Simulation summary

PBEsol run on tetragonal Cs3 F6 Ti1 [I4/mmm] finished: atomic volume = 21.6 Å3/atom
PBEsol run on rhombohedral Al5 Co2 Ru3 [R-3m], at p = 6 GPa finished: atomic volume = 12.1 Å3/atom